AgHSe in Aem2, +3% equibiaxial strain in (100), other strain components zero; HSE06+D3(BJ) (remark: doubtful: it relaxed to a cell whose proportions differ from the given one's by over 8%; without LO-TO splitting); highest Γ-point phonon frequency 2369 cm^-1
GaAlB2Sb4 in Pmm2, +2% biaxial strain in the (001) plane; optPBE-vdW; average volume per atom 24.9 Å^3/atom
HfPd<sub>2</sub>O<sub>6</sub> in P-31m; PBEsol+DMFT; largest paramagnetic-state d-shell local moment at long times 0.000 μ_B; max. d-shell μ<sub>inst</sub> 1.098 μ_B
Cd<sub>4</sub>S<sub>3</sub>Se in Pmm2; PET-MAD-S 1.6 (machine-learned potential) (remark: without LO-TO splitting); highest Γ-point phonon frequency 290 cm^-1
Si6GeSn5 in P3m1; DFT-HSE06; calculated VBM–CBM gap 0.00 eV
SrAg2P2 in I4/mmm; LAK (remark: doubtful: it includes the strain energy of another functional's geometry); formation energy from the elements -0.42 eV per atom
Tl<sub>2</sub>SnZn<sub>2</sub>Te<sub>4</sub> in C2/m; PET-MAD-S 1.6 (machine-learned potential) (remark: without LO-TO splitting); highest Γ-point phonon frequency 179 cm^-1
VPt in P4/mmm, biaxially strained by +1% in the (001) plane; DFT-HSE06; density of states within about 0.2 eV of the Fermi energy 0.431 states/eV per atom; Fermi-surface average of v<sub>F</sub> 6.824 10⁵ m/s; strain energy E<sub>s</sub> 4.494 meV per atom; mean in-plane stress σ<sub>∥</sub> (positive = tensile) 4.914 GPa
HfMo<sub>2</sub>CN<sub>2</sub> in I4mm, keeping the HfNb<sub>2</sub>CN<sub>2</sub> lattice; DFT-HSE06; density of states within about 0.2 eV of the Fermi energy 0.328 states/eV per atom
LuSc<sub>3</sub>In<sub>2</sub>N<sub>6</sub> in P3m1; PET-OMat-S (machine-learned potential); lowest optical-branch frequency at the BZ center (negative for an imaginary mode) 64.33 cm^-1
Au<sub>2</sub>TeS<sub>3</sub> in Cc; DFT-PBEsol (remark: doubtful); direction-averaged optical dielectric constant 14.47; orientationally averaged refractive index in the long-wavelength limit 3.804
Mo<sub>2</sub>C in P-31m; HSE12s; average volume per atom 12.1 Å^3/atom
TiTe<sub>2</sub> in Fd-3m; DFT-r2SCAN; formation energy from the elements -0.80 eV per atom; vs measured: TiTe2 (P-3m1): formation enthalpy -50.9 kcal/mol
CaInAsO in P6<sub>3</sub>mc; DFT-r2SCAN (remark: without LO-TO splitting); highest Γ-point phonon frequency 564 cm^-1
LiNbO2 in P63/mmc; MN12-SX; calculated VBM–CBM gap 2.54 eV
CoNiCuIn in Pmmm; DFT-PBEsol; average volume per atom 12.8 Å^3/atom